Computed values

We ran r2SCAN+D3(BJ) on In5NP3As [Imm2] and found that its V/N is 23.5 Å^3/atom.
We ran LDA on the (110) face of alpha-Sn [No. 227] (9.5 Å thick hydrogen-passivated film) and found that its ionization potential is 4.63 eV.